{"compound": "GaSiO3", "space_group": "P-31m", "method": "r²SCAN+rVV10", "E_f [eV per atom]": -2.51}
{"compound": "Sc5In", "space_group": "Cmcm", "method": "PBEsol", "E_f [eV per atom]": -0.20}